| compound | system | functional | remark | log10 of the rate constant of the reaction from the adsorbed state in s⁻¹ (250 °C) |
|---|---|---|---|---|
| amorphous Si<sub>3</sub>N<sub>4</sub> film surface with NH<sub>2</sub> and NH site densities of 4.3 and 4.3 nm⁻², respectively | reaction N-H* + HfCp(NMe2)3 → N-Hf(C5H5)(NMe2)2* + HNMe2 (HfCp(NMe2)3 = (cyclopentadienyl)tris(dimethylamido)hafnium) at a full inhibitor layer of butyltrihydroxysilane (bound by Si(nBu)(OH)3 + NH2* → SiC4H11O3* + NH3; 3.4 per nm²), less one molecule per cell,, 10 Pa gas pressure, 1.16 nm² cell | transition-state theory on ωB97M-V//r2SCAN+rVV10 | not checked against measurements; an unconfirmed saddle; its edge-sharing tetrahedra may be unusually reactive; one patch of a glass that a learned potential made; the reference layer relaxed to a lower form; the slab has a lower form; with estimated vibrations | -8.3 |